palladium zinc antimonide (Pd8ZnSb2) (C2/m, #12) by r2SCAN meta-GGA → avg. Im ε_inter for λ from 800 to 2500 nm 37
Ni-Pd-Pt compound Ni4Pd2Pt (Cmmm, #65) by r2SCAN meta-GGA → avg. Im ε_inter for λ from 800 to 2500 nm 53
Ca-Pd-Cu compound CaPd2Cu3 (P6/mmm, #191) by r2SCAN meta-GGA → avg. Im ε_inter for λ from 800 to 2500 nm 31
Nd-Cu-Al compound NdCuAl (P-62m, #189) by r2SCAN meta-GGA → avg. Im ε_inter for λ from 800 to 2500 nm 37
calcium yttrium indium telluride (CaYIn2Te4) (P2/m, #10) by r2SCAN+rVV10 → avg. Im ε_inter for λ from 800 to 2500 nm 3.7
Sr-Pt-Ga-Al compound Sr2PtGa3Al4 (P-4m2, #115) by r2SCAN meta-GGA → avg. Im ε_inter for λ from 800 to 2500 nm 28
Li-Ir compound LiIr (P-6m2, #187) by r2SCAN meta-GGA → avg. Im ε_inter for λ from 800 to 2500 nm 3.7
Ta-Ni-Rh compound Ta2NiRh (P4mm, #99) by r2SCAN meta-GGA → avg. Im ε_inter for λ from 800 to 2500 nm 45